DFT results

Q: What does r²SCAN shifted to the HSE06 gap+SOC give for BiCuGe2O6 in C2/c?
A: The calculated absorption threshold measured from the band-gap energy is 0.04 eV, the photon energy hν at the 10 per micron onset of direct absorption is 3.36 eV, the direct-transition absorption coefficient α(589 nm) is 0.00 per μm and the photovoltaic efficiency limit of a 0.5 μm film from direct optical transitions is 13.6 %.

Task: estimate the DFT (r2SCAN) result for YRhGa3 in Pm-3m.
Answer: bare conduction-electron plasma energy Ep 3.25 eV, lowest-energy plasmon 15.01 eV, solar absorptivity of the opaque material 45 %, T_lum (film thickness 10 nm) 20 % and average imaginary part of the interband relative permittivity (800–2500 nm) 30

Task: estimate the r²SCAN+rVV10 result for Ba2Sr4N3I3 in P-3m1.
Answer: NN Sr–N separation 2.67 angstrom, NN Ba–N separation 2.76 angstrom and NN Sr–I separation 3.43 angstrom

Task: estimate the DFT (r2SCAN) result for the Mössbauer signal from 119Sn nuclei in CaAgSn in P-6m2.
Answer: δ(Sn) relative to CaSnO3 or SnO2 1.91 mm/s, quadrupolar splitting for Sn -1.64 mm/s, electric field gradient Vzz at Sn 19.8 ×10²¹ V/m² and EFG asymmetry parameter η at the Sn site 0.00

Q: What does r²SCAN shifted to the HSE06 gap+SOC give for Cs2IF in P4/nmm?
A: The RI at 589 nm (polarization ⊥ c) is 1.70 and the refractive index for 589 nm light polarised parallel to the c-axis is 1.69.

Task: estimate the DFT (r2SCAN) result for Y5Rh4Sn in P4/mmm.
Answer: rigidity modulus 36.1 GPa, Young's modulus 96.3 GPa, negative ratio of transverse to axial strain 0.33, theoretical density 7.59 g/cm³, bulk modulus (K) 96.9 GPa and universal anisotropy factor AU 0.17

Q: What does r²SCAN+U+rVV10 give for CsBa2VCl8 in P2/m?
A: The volume magnetization μ0M is 0.063 T.

Task: estimate the DFT (r2SCAN) result for Zr3Ni6Si2 in Im-3m.
Answer: NN Ni–Si separation 2.34 angstrom and NN Zr–Ni separation 2.69 angstrom

Q: What does DFT (r2SCAN) give for Ca3NiIn3Sn2 in P-62m?
A: The ⟨q_Bader⟩(Ca) is 1.35 e, the ⟨q_Bader⟩(Ni) is -0.80 e, the ⟨q_Bader⟩(In) is -0.21 e and the ⟨q_Bader⟩(Sn) is -1.31 e.

Task: estimate the DFT (r2SCAN) result for CaAg4Si2 in Cmmm.
Answer: first-neighbor distance r(Si–Si) 2.30 angstrom, NN Ag–Si separation 2.55 angstrom and NN Ca–Si separation 3.24 angstrom

Q: What does DFT (r2SCAN) give for LaScAu in P4/nmm?
A: The interband ε2 at 0.5 eV is 33, the interband ε2 at 0.75 eV is 21, the interband ε2 at 1 eV is 19, the interband ε2 at 1.25 eV is 21, the interband ε2 at 1.5 eV is 22 and the interband ε2 at 2 eV is 23.

Q: What does r²SCAN+rVV10 give for C2H12BI3N2 in P21/m?
A: The elastic constant C11 is 15.9 GPa, the elastic constant C12 is 4.8 GPa, the elastic constant C13 is 8.3 GPa, the elastic constant C22 is 26.6 GPa, the elastic constant C23 is 5.3 GPa and the elastic constant C33 is 24.9 GPa.